Simulation summary

AuKTe$_2$ (P4/mbm) | HSEsol | ΔH$_f$ -0.56 eV/atom